Calculated properties

formula  symmetry  case  functional  remark  result
PtAl2  Fm-3m, no. 225  Pt-site Cd (Cd_Pt)  r²SCAN  not checked against measurements  solution energy of Cd relative to bulk Cd and bulk Pt 3.38 eV
reaction Ru(CH2CHCHCH2)(PhEt)* → Ru(cyclo[C(CH2CH2)CHCHCHCHCH])(CH2CHCHCH2)* + H* on Ru(10-15) precovered with 5.9 CO per nm²  -  1.69 nm² cell, PhEt: ethylbenzene  harmonic transition-state theory on RPBE//rev-vdW-DF2  any barrier to entering the layer is left out; may be too fast, as any rise to the separated fragments isn't counted  common logarithm of the reaction probability per surface collision from the gas phase at 300 °C, layer blocking not included -20.1
amorphous SiO2 with an areal fluorine density of 4.1 atoms/nm²  -  etch step (*O)SiF3 + FNO(g) → *ONO + SiF4(g) (FNO breaking the last Si-O back bond; once the site has reacted with 2 HF), Si center with bond distances of 1.56, 1.57 and 1.57 Å to F and 1.60 Å to O before reaction, 1.60 Å bond cleaved, 1.45 nm² simulation cell  transition-state theory on HSE06-D3(BJ)//r²SCAN+rVV10  r2SCAN+rVV10 missed its lab check on barriers; a lower path may exist; one patch of a glass that a learned potential made; one site of one small amorphous model; the surface is metastable, as it has a lower form  common logarithm of the rate in s⁻¹ per empty site for crossing the barrier from the gas at 1 Torr and 25 °C -7.3; common logarithm of the rate in s⁻¹ per empty site for crossing the barrier from the gas at 1 Torr and 250 °C -4.1; common logarithm of the rate in s⁻¹ per empty site for crossing the barrier from the gas at 1 Torr and 600 °C -2.1; log10(k/s⁻¹) for barrier crossing from the adsorbed state at 25 °C -1.9; log10(k/s⁻¹) for barrier crossing from the adsorbed state at 250 °C 3.4; log10(k/s⁻¹) for barrier crossing from the adsorbed state at 600 °C 6.2
gas-phase oxidative addition Rh(MeCp) + CH3OH → RhH(CH3O)(MeCp)  -  -  ωB97M-V//ωB97X-D3(BJ)  this method missed its lab check on activation energies  enthalpic barrier at 298 K from infinitely separated reactants along the singlet reaction path 10.9 kJ/mol
aqueous oxidation of the Si-H bond of Si(CH3)3-H (a cluster model of hydrogen-rich SiC or SiCO) by H2O2  -  +3 explicit H2O, 1 M etchant, 1-step oxidation  DLPNO-CCSD(T)/CBS//B3LYP-D4 plus ωB97M-V/SMD solvation  this method missed its lab check  ΔG(separated reactants → reactant complex) at 25 °C 29.7 kJ/mol; free energy of activation relative to isolated reactants at 25 °C for silicon–oxygen and hydrogen–oxygen bond formation with silicon–hydrogen and oxygen–oxygen bond cleavage and transfer of 4 H 140.9 kJ/mol; free energy of the product complex with respect to the isolated reactants at 25 °C -426.0 kJ/mol
aqueous half-reaction [Ru(NH3)2(H2O)4]⁴⁺ + e⁻ ⇌ [Ru(NH3)2(H2O)4]³⁺  -  -  r²SCAN-D4/SMD//B3LYP-D4 with no outer waters and a literature proton hydration energy  the same calculation in ωB97M-V/SMD missed its lab check; the method's mean absolute error on like measurements is 0.26 V  standard-state reduction potential referenced to SHE 2.24 V
m-ZrO2  -  complex of O-site C and Zr-site Ge (C_O–Ge_Zr), charge +4, at a 3-fold site of O, C1 symmetry, local vibrational mode: the 2nd highest of 3, mainly a stretch of O-C  HSE06 at r²SCAN's lattice  its lab check passed, but had no case like this  harmonic frequency ω 1465 cm^-1
a-InGaO (In:Ga = 2:1)  -  48 In atoms, undefected host, quenched structure no. 8  r²SCAN  not checked against measurements; a learned potential made the glass  site-to-site standard deviation of the initial-state indium 1s core-level shift 0.28 eV; most negative initial-state In 1s XPS chemical shift from the mean binding energy -0.51 eV; maximum initial-state In 1s binding-energy shift relative to the mean over these atoms 0.62 eV